monoclinic ordered Mg0.5Zn0.5Br2 (space group P2/m), two-dimensional crystal, 1L by PBE+D3(BJ) → E_vac − E_VBM 7.13 eV
tetragonal ordered Mg0.5Zn0.5O (space group P-4m2), neutral Zn vacancy (VZn), 32-atom cell, chemical potentials of the pure elements by DFT (LDA) → ΔEf 6.53 eV
rhombohedral ordered InSe0.5S0.5 (space group R3m), two-dimensional crystal, number of layers: 3 by PBE+rVV10L (remark: doubtful) → E_vac − E_VBM 5.49 eV
orthorhombic Hf2CSi (100) (space group Imm2), film thickness 9.3 Å by DFT-PBEsol → work function 3.89 eV